First-principles data

Task: estimate the HSE06+D3(BJ) result for InSbTe2S (Cm).
Answer: E_form -0.31 eV atom⁻¹

Task: estimate the GGA-PBEsol result for ScInCrF6 (C2).
Answer: E_form -2.78 eV atom⁻¹